DFT results

When tetragonal In3N2As [I-4m2, tetragonal] is calculated with LDA, the θ_D from elastic constants is 266.2 K. We ran GFN1-xTB (tight binding) on TiO2(B) [C2/m] (-0.5% uniaxial strain along [100]) (remark: doubtful) and found that its orientationally averaged effective hole mass (harmonic average) is 2.994 mₑ. Measurements on unstrained TiO2 (anatase, I41/amd) find a hole mass of 0.8 m_e.